First-principles data

When NiAs-type AlAs (space group P63/mmc) is calculated with PBEsol, the DOS near E_F (about ±0.2 eV) is 0.208 states/eV per atom and the average electron speed at the Fermi level is 6.650 10⁵ m/s.
We ran PBEsol on AgPt2Hf (space group I4/mmm) and found that its DOS near E_F (about ±0.2 eV) is 0.332 states/eV per atom, its average electron speed at the Fermi level is 6.181 10⁵ m/s, its G_VRH is 89.34 GPa, its Young's modulus E in the Hill approximation is 235.2 GPa, its C11 is 281.6 GPa and its C12 is 168.4 GPa.
When Y2Co2Te (space group P-6m2) is calculated with HSEsol, the DOS near E_F (about ±0.2 eV) is 0.409 states/eV per atom, the spin polarization near E_F is 45.15 % and the maximum atom-resolved spin moment is 1.929 Bohr magnetons.
When ZnAg2Sc3 (space group P4/mmm) (at the lattice parameters of Sc3Ni2Zn) is calculated with r2SCAN, the DOS near E_F (about ±0.2 eV) is 0.684 states/eV per atom.
We ran optB88-vdW+SOC on NbReSe2Te2 (space group P3m1) and found that its DOS near E_F (about ±0.2 eV) is 0.846 states/eV per atom and its maximum atom-resolved spin moment is 0.003 Bohr magnetons.
When HfZr2N (space group Immm) is calculated with LAK, the DOS near E_F (about ±0.2 eV) is 0.415 states/eV per atom and the average electron speed at the Fermi level is 4.428 10⁵ m/s.
We ran HSE06 on Mo2VC (space group P63/mmc) (on the lattice of Ti2VC) and found that its DOS near E_F (about ±0.2 eV) is 0.459 states/eV per atom, its spin polarization near E_F is 18.01 % and its maximum atom-resolved spin moment is 1.835 Bohr magnetons.
We ran r2SCAN-L on ZnInSn (space group P4/nmm) and found that its DOS near E_F (about ±0.2 eV) is 0.408 states/eV per atom.
When FeTiO3 (space group Amm2) is calculated with TM, the DOS near E_F (about ±0.2 eV) is 0.294 states/eV per atom, the spin polarization near E_F is -99.09 % and the maximum atom-resolved spin moment is 3.567 Bohr magnetons. In experiments on FeTiO3 (R-3), the ordered moment is 4 μB (for Fe, approximate, neutron diffraction).
We ran r2SCAN+D3(BJ)+SOC on VTi3C2As2 (space group P3m1) (at the lattice parameters of Ti3VC2Sb2) and found that its DOS near E_F (about ±0.2 eV) is 0.485 states/eV per atom.
We ran r2SCAN on ScAgSiSn (space group Pmmm) and found that its DOS near E_F (about ±0.2 eV) is 0.412 states/eV per atom, its average electron speed at the Fermi level is 6.970 10⁵ m/s, its free-carrier plasma energy averaged over all directions is 6.285 eV and its ρ_0λ averaged over transport directions is 10.92 10⁻¹⁶ Ω m².
When Y2ZnIn (space group Fm-3m) (+1.5% biaxial strain in the (110) plane) is calculated with r2SCAN, the DOS near E_F (about ±0.2 eV) is 0.649 states/eV per atom, the average electron speed at the Fermi level is 3.788 10⁵ m/s, the strain energy is 4.555 meV per atom and the direction-averaged in-plane stress σ_ip (positive for tension) is 1.931 GPa.